Calculated properties

Ti2Pd2GaSb (I-42d), (110) surface, 6.4 Å film / DFT-LDA / electron work function: 4.15 eV
Ni6SiS2(100) slab (I4mm), d_slab = 5.2 Å / r2SCAN+rVV10 / electron work function: 4.88 eV
Hf3Rh2PdAl3 (P-62m), (10-10) surface, 6.2 Å film / r2SCAN meta-GGA / electron work function: 4.01 eV
Fe2Co3Ni2(11-20) slab (R3m), d_slab = 6.2 Å / r2SCAN+rVV10 / electron work function: 4.25 eV
Ni8Sn2Sb(001) slab (Immm), d_slab = 10.9 Å / DFT-LDA / electron work function: 4.75 eV
SrIr2As2(100) slab (I4/mmm), d_slab = 6.1 Å / DFT-LDA (remark: doubtful) / electron work function: 4.06 eV
MgPd6Zn5 (Cmmm), (010) surface, 12.3 Å film / HSE06 hybrid DFT / electron work function: 4.19 eV
FeNbGe2(100) slab (P4/nmm), d_slab = 3.6 Å / r2SCAN meta-GGA (remark: doubtful) / electron work function: 4.23 eV
HfGe, thin (001)-oriented layer, film thickness ~10 Å / MS-B86bl / electron work function: 3.42 eV
TiFe2Rh (F-43m), (110) surface, 8.3 Å film / GGA-PBEsol (remark: doubtful) / electron work function: 4.63 eV
Ti5Mo (P-1), (001) surface, 19.8 Å film / DFT-LDA / electron work function: 4.43 eV
VMo(100) slab (Pmmn), d_slab = 9.2 Å / vdW-DF3-opt1 / electron work function: 4.36 eV
Mo4Rh5Zn(101) slab (P4/mmm), d_slab = 10.8 Å / GGA-PBEsol / electron work function: 4.32 eV
PtCu3Zn (C2/m), (001) surface, 16.5 Å film / rMS-RPBEl / electron work function: 4.03 eV
Sr3Pd2As3(110) slab (Cmcm), d_slab = 8.1 Å / MS1 / electron work function: 3.12 eV
SrAu2Ga(10-10) slab (P6_3/mmc), d_slab = 11.7 Å / GGA-PBEsol / electron work function: 3.46 eV
HfRuPtSi2(100) slab (I-4m2), d_slab = 7.9 Å / HSE06 hybrid DFT / electron work function: 4.74 eV
Ti4O5(001) slab (I4/m), d_slab = 8.3 Å / GGA-PBEsol / electron work function: 2.21 eV
NbCuAl(100) slab (I4mm), d_slab = 5.7 Å / GGA-PBEsol / electron work function: 4.13 eV
TiFe2Al(110) slab (Fm-3m), d_slab = 6.1 Å / GGA-PBEsol / electron work function: 4.73 eV
SrPd4Si4 (I4/m), (101) surface, 8.0 Å film / optB86b-vdW / electron work function: 4.62 eV
VP4, (001) film, about 8 Å thick, with As for the outermost P / r2SCAN meta-GGA / electron work function: 5.06 eV
Sr2NiCuP2(11-20) slab (P-6m2), d_slab = 5.9 Å / r2SCAN meta-GGA / electron work function: 3.20 eV
Zr3FeCu(100) slab (C2/m), d_slab = 3.9 Å / HSE06 hybrid DFT / electron work function: 2.88 eV
TaRu3Al2(110) slab (P4/mmm), d_slab = 8.7 Å / HISS+SOC / electron work function: 4.63 eV
Co2Pt2NiAl(110) slab (P4mm), d_slab = 3.8 Å / r2SCAN meta-GGA / electron work function: 4.94 eV
TiMnSb(001) slab (P4/nmm), d_slab = 18.1 Å / r2SCAN meta-GGA / electron work function: 3.55 eV
BaSr3Sb2O(100) slab (I4mm), d_slab = 12.4 Å / DFT-LDA / electron work function: 3.04 eV
NbIrCo(10-10) slab (P6_3/mmc), d_slab = 10.9 Å / GGA-PBEsol / electron work function: 3.78 eV
Nb2Fe(100) slab (I4/mmm), d_slab = 6.2 Å / N12 (remark: doubtful) / electron work function: 3.70 eV
Pd4AuSn(100) slab (C2/m), d_slab = 12.5 Å / rev-vdW-DF2 / electron work function: 4.79 eV
CoTeI (Pmmn), ultrathin sheet, 2 ML / rVV10 / electron work function: 5.26 eV